DFT results

According to PBE, ordered Cd<sub>0.5</sub>Zn<sub>0.5</sub>Te (P3m1) (-3% axial strain in the [11-20] direction) has a hole mass (harmonic mean over directions) of 0.172 m_e, an energy relative to the unstrained cell of 4.507 meV/atom and a uniaxial stress, positive in tension of -1.413 GPa.
At the PET-MAD-S 1.6 (machine-learned potential) level, CdZnO2 (P-4m2) (-0.75% uniaxial strain along [100]) shows a volume of 13.8 Å³ per atom.